DFT results

| crystal | symmetry | theory | lattice parameter a [Å] | c [Å] |
|---|---|---|---|---|
| VAg2GeO5 | P4/nmm | PBE+U | 6.703 | 5.566 |